First-principles data

an intermediate of the gas-phase abstraction RhCl3 + GeH3 → RhCl2 + GeH3Cl (doublet intermediate bearing both the old and the new bond) was studied in ωB97X-D3(BJ), where its Rh-Cl distance (bond that the reaction breaks) equals 2.30 Å, its Rh-Cl Mayer bond order (bond that the reaction breaks) equals 0.58, its Ge-Cl distance (bond that the reaction forms) equals 2.23 Å and its Ge-Cl Mayer bond order (bond that the reaction forms) equals 0.78.